Calculated properties

Calculations on the bound Ar–vacancy pair, with the vacancy on the Ti site, in Al1 C1 Ti2 [No. 194] (Ar coordinated by 5 Ti and 7 Al, one Al displaced from its lattice site onto the Ti sublattice) with RPBE on rescaled r2SCAN geometries (remark: not checked against measurements; the lone vacancy reconstructs, with one Al atom moved from its own site to a site of Ti) yield a binding energy of interstitial Ar to the vacancy (positive if they attract, without zero-point energy) of 3.67 eV and a binding energy of interstitial Ar to the vacancy (positive if they attract, with zero-point energy from r2SCAN) of 3.69 eV.